DFT results

According to r²SCAN, the Ti(Hf) defect in baddeleyite-type HfO₂ (net spin moment: 1 μB for charge -1, 2 μB for charge -2) has an offset ΔQ of the potential energy curve minima for charge states -1 and -2 of 1.28 amu^½ Å and a max. atomic displacement, -1/-2 of 0.10 Å.